Crystal & Symmetry & System & Functional & Remark & Result \\
\hline
Ba2SrB2O6 & R-3m, no. 166 & point defect Y_Sr, 1 out of 4 & r2SCAN meta-GGA & - & a 5.475 angstrom; c-axis lattice parameter 18.91 angstrom; average distance from the impurity site to the 6 nearest atoms 2.279 angstrom; volume change per atom -0.933 % \\
Co5Si3 & P63/mcm, no. 193 & point defect Cu_Co (8-fold site), 1 out of 20 & HSE06 hybrid DFT & doubtful: the cells may be in different spin or electronic states, so their differences needn't come from the stated change & D(E) averaged from about 0.4 eV below to about 0.4 eV above EF 0.153 states/eV per atom; near-EF spin polarization 15.74 %; total magnetic moment per cell 18.05 Bohr magnetons; maximum spin magnetic moment on a single atom 1.487 Bohr magnetons \\
TaNbRu4Rh2 & Pmm2 & - & DFT-LDA & - & D(E) averaged from about 0.4 eV below to about 0.4 eV above EF 0.957 states/eV per atom \\
Zr5Te6 & P-3m1 & Hf substituting for Zr (site 4 of 4), 1 in 15 & HSE06 hybrid DFT & - & substitution energy 0.47 eV \\
Pd6Ag2B & Fm-3m & - & DFT (PBEsol) & - & volume per atom 14.3 A^3/atom \\
FeCo2Pt & P4/mmm, no. 123 & neutral point defect Co_Fe, cell size N_atoms = 32 & BEEF-vdW & - & D(E) averaged from about 0.4 eV below to about 0.4 eV above EF 0.999 states/eV per atom; near-EF spin polarization -60.42 %; total magnetic moment per cell 51.95 Bohr magnetons; maximum spin magnetic moment on a single atom 2.856 Bohr magnetons \\
Mn4InCo7Si4 & Fd-3m, no. 227 & large pair separation & mBEEF & - & D(E) averaged from about 0.4 eV below to about 0.4 eV above EF 0.280 states/eV per atom; near-EF spin polarization 40.15 %; total magnetic moment per cell 43.74 Bohr magnetons; maximum spin magnetic moment on a single atom 3.494 Bohr magnetons \\
ordered Mo0.5W0.5Ti2Al3 & Cm, no. 8 & - & DFT (PBEsol) & - & calculated energy band gap 0.00 eV \\
ordered Ba0.5Ca0.5Au & Fm-3m, no. 225 & neutral point defect Ca_Au, cell size N_atoms = 32 & DFT (PBEsol) & - & D(E) averaged from about 0.4 eV below to about 0.4 eV above EF 0.641 states/eV per atom \\
TaWMo4Al2 & R-3m & (11-20) surface, 4.4 Å film & r2SCAN meta-GGA & - & D(E) averaged from about 0.2 eV below to about 0.2 eV above EF 0.699 states/eV per atom \\
Al2S3 & C2/m, no. 12 & (100) surface, 7.4 Å thick & HSE06 hybrid DFT & - & surface energy 0.14 J/m2 \\
Sr2H3NO6 & P-62m, no. 189 & - & r2SCAN meta-GGA & - & calculated largest eigenvalue gap in the neighborhood of the Fermi level 3.370 eV; calculated HOMO-LUMO energy gap ΔEHL 3.370 eV \\
ordered Rb0.2K0.8F & - & (110) film, approximately 11 Å thick, {321} in cubic notation, with cesium replacing the outermost potassium & DFT (PBEsol) & - & calculated Eg^dir 4.342 eV \\
Sn3CSi12 & Fmm2, no. 42 & - & r2SCAN meta-GGA & - & formation energy from the elements 0.18 eV atom⁻¹ \\
PtGeS & Pca21, no. 29 & (100) surface, 8.8 Å thick & N12-SX & - & IP 4.90 eV \\
Hf2S3Se & - & neutral Hf vacancy (next to 3 S and 3 Se) in a sheet, 36-atom cell & r2SCAN+rVV10 & doubtful: the moment doesn't fit the electron count, so bands are partly filled on this k-mesh & total magnetic moment per cell 1.499 Bohr magnetons; maximum spin magnetic moment on a single atom 0.604 Bohr magnetons \\
CaZn3Al & I4mm, no. 107 & (100) surface, 6.2 Å thick & r2SCAN meta-GGA & - & surface energy 1.03 J/m2 \\
ZrMnRh2 & P4/mmm & neutral Zr vacancy, 32-atom cell & DFT (PBEsol) & not the ground state & D(E) averaged from about 0.4 eV below to about 0.4 eV above EF 0.690 states/eV per atom; near-EF spin polarization 17.62 %; total magnetic moment per cell 35.78 Bohr magnetons; maximum spin magnetic moment on a single atom 3.786 Bohr magnetons \\
RuCoGa2 & Fm-3m & (110) surface, 10.3 Å film & SevenNet-l3i5 (machine-learned potential) & - & surface energy 1.53 J/m2 \\
In2AlAs3 & Cmc21, no. 36 & (110) surface, 12.4 Å thick & N12-SX & - & calculated Eg^dir 1.865 eV \\
Zr3Ti3NiSb2 & P31m, no. 157 & neutral point defect V_Ti, 27 atoms per supercell, pure elements as reference & HSE06 hybrid DFT & doubtful: it includes the strain energy of another functional's geometry & E_f 2.65 eV \\
MgLa2Co2 & P4/mbm & (101) surface, 8.7 Å film & rVV10 & doubtful: it includes the strain energy of another functional's geometry & surface energy 1.06 J/m2 \\
CuAl2-type FeGe2 & - & (100) surface, 11.6 Å thick & DFT (PBEsol) & - & D(E) averaged from about 0.2 eV below to about 0.2 eV above EF 0.593 states/eV per atom; near-EF spin polarization -10.12 %; maximum spin magnetic moment on a single atom 1.250 Bohr magnetons \\
scheelite-type SrMoO4 & I41/a & Ni substituting for Mo, 1 in 4 & HSE06 hybrid DFT & - & calculated largest eigenvalue gap in the neighborhood of the Fermi level 1.810 eV; calculated HOMO-LUMO energy gap ΔEHL 1.810 eV; total magnetic moment per cell 4 Bohr magnetons; maximum spin magnetic moment on a single atom 1.204 Bohr magnetons \\